Simulation summary

clean Al(111) single-crystal surface, ordered monolayer of the carboxylic acid C12H24O2 (R-COOH → RCOO* + ½ H2, R = undecyl), surface density 4.15 molecules per nm², 2 in each cell by rev-vdW-DF2 → number of gauche defects in the tails 0 per cell, average number of bonds formed with the substrate 2 per molecule, bond length ⟨r(O_mol–Al_surf)⟩ 1.93 Å
uncoated RuAl(110) substrate, ordered monolayer of the carboxylic acid C9H18O2 (R-COOH → RCOO* + ½ H2, R = octyl), surface density 3.19 molecules per nm², 2 in each cell by rev-vdW-DF2 (remark: r2SCAN+rVV10's magnetism here may be an artefact) → number of gauche defects in the tails 0 per cell, average number of bonds formed with the substrate 2 per molecule, bond length ⟨r(O_mol–Al_surf)⟩ 1.90 Å, bond length ⟨r(O_mol–Ru_surf)⟩ 2.12 Å
clean wurtzite ZnO(10-10), ordered monolayer of the phosphonic acid C11H25O3P (R-PO(OH)2 → RPO3H* + H*, R = undecyl, H* on a surface anion), surface density 2.39 molecules per nm², 2 in each cell by rev-vdW-DF2 (remark: protons moved, so the layer isn't quite the equation's product) → number of gauche defects in the tails 0 per cell, average number of bonds formed with the substrate 2 per molecule, bond length ⟨r(O_mol–Zn_surf)⟩ 1.94 Å
bare NiAl(110), ordered monolayer of the thiol C11H24OS (R-SH → RS* + ½ H2, R = 11-hydroxyundecyl), 4.33 molecules per nm², 1 per cell by rev-vdW-DF2 → number of gauche defects in the tails 0 per cell, average number of bonds formed with the substrate 2 per molecule, adsorbate–substrate bond distance r(S–Ni) 2.27 Å, adsorbate–substrate bond distance r(S–Al) 2.36 Å